An O atom (neighbours In at 2.07 Å (which has 4 O), In at 2.13 Å (5 O), In at 2.13 Å (5 O); 2.58 Å from the defect) at an O vacancy with one H 3.2 Å away (charge 0; as H on metal; the missing O was bonded to 3 In and 1 Ga; the metals nearest to the vacant site are In at 1.9 Å, Zn at 2.1 Å, In at 2.3 Å, Ga at 3.0 Å and Ga at 3.5 Å) in amorphous InGaZnO4 of low density (5.53 g/cm³) was studied in r2SCAN meta-GGA (remark: not checked against measurements; a learned potential made the glass; this form is never the stable one in HSE06), where its ¹⁷O isotropic hyperfine coupling constant equals -94.0 MHz, its smallest-magnitude principal value of the ¹⁷O hyperfine tensor equals -83.0 MHz, its intermediate-magnitude principal value of the ¹⁷O hyperfine tensor equals -84.0 MHz and its ¹⁷O hyperfine tensor eigenvalue of greatest magnitude equals -115 MHz.
Within HSE06 on r2SCAN geometries, an O atom (neighbours Ga at 1.81 Å (which has 3 O), Ga at 1.96 Å (4 O), Zn at 2.11 Å (6 O); 2.78 Å from the defect) at an O vacancy (charge +1; the missing O was bonded to 3 Ga; nearest metals Ga at 1.5 Å, Ga at 1.7 Å, Ga at 3.0 Å, Ga at 3.2 Å and Ga at 3.6 Å) in amorphous Ga-Zn oxide (Ga:Zn = 5:1) (remark: not checked against measurements; a learned potential made the glass; this form is never the stable one in HSE06) is found to have a ¹⁷O isotropic hyperfine coupling constant of -37.8 MHz, a smallest-magnitude principal value of the ¹⁷O hyperfine tensor of -26.1 MHz, an intermediate-magnitude principal value of the ¹⁷O hyperfine tensor of -26.8 MHz and a ¹⁷O hyperfine tensor eigenvalue of greatest magnitude of -60.5 MHz.